First-principles data

We ran r2SCAN with HSE06 band edges on copper on the lithium site in LiCuCO3 (P2_1/c) (in the growth that favours it most) and found that its formation energy ΔEf with the Fermi level at the center of the bandgap is 0.74 eV.
We ran r2SCAN meta-GGA on the (10-10) surface of φ-Mn3Al10 (top layer 2 Al, then 2 Al and Mn) and found that its mean tensile surface stress (τ11 + τ22)/2 is 1.0 N/m.
We ran r2SCAN meta-GGA on the (1 1 0) surface of Sc4BS3 (Cmmm) (top layer a half layer of S, then 2 Sc) and found that its mean tensile surface stress (τ11 + τ22)/2 is -0.2 N/m.
We ran HSE06 hybrid DFT on the (0001) surface of CsGdS2 (R-3m) (top layer a half layer of Cs, then S, from the bulk band edges) and found that its EA is -0.73 eV.
When a sulfur-site vacancy in BaLaAuSeS2 (Cmcm) (in the growth that favours it most) is calculated with r2SCAN+rVV10 with HSE06 band edges (remark: further charges may be stable), the formation energy ΔEf with the Fermi level at the center of the bandgap is 2.23 eV.
When zirconium substituting for holmium in CsK2Ho(PO4)2 (P-3m1) is calculated with r2SCAN with HSE06 band edges, the number of unpaired non-4f electrons (q = +1) is 0.00, the number of unpaired non-4f electrons (q = 0) is 1 and the number of unpaired non-4f electrons (q = -1) is 2.
We ran r2SCAN meta-GGA on the (1 0 0) surface of Zr2Pd3Cu (P4mm) (top layer ZrPd2, then ZrPdCu) and found that its work function is 3.98 eV.
When a lanthanum-site vacancy in LaZn3As3 (Pnma) is calculated with HSE06 hybrid DFT, the transition level ε(0/-) measured from the VBM is 0.00 eV, the transition level ε(0/-) measured down from the CBM is 0.44 eV, the transition level ε(-/2-) measured from the VBM is 0.03 eV, the transition level ε(-/2-) measured down from the CBM is 0.42 eV, the transition level ε(2-/3-) measured from the VBM is 0.06 eV and the transition level ε(2-/3-) measured down from the CBM is 0.38 eV.
We ran r2SCAN meta-GGA on a neutral phosphorus-site vacancy in β-berlinite (AlPO4) (P-rich) and found that its defect formation energy without geometry optimisation is 18.42 eV and its ΔM_tot is 1 Bohr magnetons.
When silicon substituting for aluminum complexed with zinc substituting for aluminum in α-Al2O3 is calculated with HSE06 hybrid DFT, the E_bind for Fermi level at the valence band maximum (energy released on pairing) is -0.16 eV, the E_bind for Fermi level in the middle of the gap (energy released on pairing) is 0.62 eV and the E_bind for neutral pair from neutral constituents (energy released on pairing) is 7.26 eV.
We ran r2SCAN+rVV10 on the (0 0 1) surface of tetragonal PbO (top layer Pb, then 2 O, from the bulk band edges) and found that its EA is 2.80 eV.
We ran r2SCAN with HSE06 band edges on fluorine substituting for selenium in Sr2Sb2O2Se3 (C2/m) (site 4i at 0.37 0 0.3, in the growth that favours it most) (remark: further charges may be stable; By its imaginary polar vibration the perfect crystal would distort at 0 K, and these numbers are for the undistorted form) and found that its formation energy ΔEf with the Fermi level at the center of the bandgap is 1.12 eV.
When oxygen substituting for phosphorus in Cd2SnGeP4 (I-4) (in the growth that favours it most) is calculated with r2SCAN with HSE06 band edges (remark: further charges may be stable), the ΔEf(q = +1) with the Fermi energy at the VBM is 1.06 eV and the ΔEf(q = -1) with the Fermi energy at the VBM is 2.78 eV.
When the (10-11) surface of SrSbAsO6 (P312) (top layer O, then O and As, from the bulk band edges) is calculated with r2SCAN meta-GGA, the EA is 4.16 eV.
When the (101) surface of Er2Mg2Ru (I4/mmm) (ending in half a plane of Ru over Mg) is calculated with r2SCAN meta-GGA, the mean tensile surface stress (τ11 + τ22)/2 is 0.4 N/m.
We ran r2SCAN with HSE06 band edges on tungsten substituting for vanadium in beta-AgVO3 (Cm) (site 2a at 0.42 0 0.64) (remark: further charges may be stable) and found that its transition level ε(+/0) measured from the VBM is 2.33 eV and its transition level ε(+/0) measured down from the CBM is 0.52 eV.